Task: estimate the r²SCAN on r²SCAN+rVV10 geometries result for a surface Cu atom (bonded to 9 Cu, and to Cl and Mo of the adsorbate; 0.1 Å above the adsorbate-free surface's top heavy atom; one of 2 alike) beside intact adsorbed MoCl5 on bare Cu(111) (coverage 1.14 per nm²) (remark: may include a change of magnetic state).
Answer: net Bader charge of the core-ionized copper atom, core-hole charge included 0.62 e

Task: estimate the HSE06 result for Cu on Si's site in alpha-quartz SiO2 in P3221 (charge 0, spin 3/2, about C2 symmetry, nucleus: O with 2 Si at 1.61 Å, 4.25 Å from the atom with the most spin, mean of 2 alike).
Answer: ¹⁷O A-tensor eigenvalue of smallest magnitude -1.91 MHz, principal component of A(¹⁷O) with the second-largest magnitude -2.03 MHz, largest-magnitude principal value of the ¹⁷O hyperfine tensor -4.96 MHz and core-polarization contribution to the ¹⁷O isotropic hyperfine coupling constant 0.74 MHz